compound & case & theory & remark & result \\
\hline
m-Hf$_{0.5}$Zr$_{0.5}$O$_{2}$ (100) slab in vacuum (P21/c, 6 cation layers) & Hf and Zr in alternate planes, with 3 H2O taken up on each face per 27 Å² cell & PBEsol on r2SCAN+rVV10 geometries & not checked against measurements; some molecules are loosely bound and turn easily; sensitive to the arrangement of H & magnitude of the difference between its faces' vacuum levels 0.02 eV \\
a free-standing (-111) film of 5 cation layers cut from monoclinic (P21/c) ZrO2 & with 4 HF taken up on each face per 44 Å² cell & r2SCAN+rVV10 & not checked against measurements; sensitive to the arrangement of H & magnitude of the difference between its faces' vacuum levels 0.00 eV; change in ionisation energy from the bare film (from the bulk band edge, mean of both faces) -0.42 eV \\
(001) slab in vacuum with 6 cation layers cleaved from bulk θ-Al$_{2}$O$_{3}$ (space group C2/m) & indexed on a 11.8 × 2.9 × 5.6 Å cell, 2×1 cell, with 2 NH3 taken up on each face per 34 Å² cell & PBEsol on r2SCAN+rVV10 geometries & not checked against measurements; sensitive to the arrangement of H & magnitude of the difference between its faces' vacuum levels 0.00 eV \\
I41/amd TiO$_{2}$ (anatase) as a freestanding (001) slab 6 cation layers thick & 2×2 cell, with 1 H2O taken up on each face per 57 Å² cell & PBEsol on r2SCAN+rVV10 geometries & not checked against measurements; sensitive to the arrangement of H & magnitude of the difference between its faces' vacuum levels 0.00 eV \\
free-standing (100) slab of polar orthorhombic (Pca21) HfO$_{2}$ with 6 cation layers & polar axis c, with 3 H2O taken up on each face per 25 Å² cell & r2SCAN on r2SCAN+rVV10 geometries & not checked against measurements; some molecules are loosely bound and turn easily; sensitive to the arrangement of H & magnitude of the difference between its faces' vacuum levels 0.04 eV \\
a free-standing (001) film of 6 cation layers cut from β (C2/m) Ga2O3 & indexed on a 12.2 × 3.0 × 5.8 Å cell, 2×1 cell, with 2 NH3 taken up on each face per 37 Å² cell & PBEsol on r2SCAN+rVV10 geometries & not checked against measurements; sensitive to the arrangement of H & magnitude of the difference between its faces' vacuum levels 0.42 eV \\
a free-standing (110) film of 10 cation layers cut from rock salt (Fm-3m) MgO & 2×2 cell, with 3 H2O taken up on each face per 50 Å² cell & PBEsol on r2SCAN+rVV10 geometries & not checked against measurements; sensitive to the arrangement of H & magnitude of the difference between its faces' vacuum levels 0.14 eV \\
free-standing rutile (P42/mnm) SnO$_{2}$(110) slab with 4 cation layers & 2×1 cell, with 2 HCl taken up on each face per 43 Å² cell & r2SCAN on r2SCAN+rVV10 geometries & not checked against measurements; sensitive to the arrangement of H & magnitude of the difference between its faces' vacuum levels 0.00 eV \\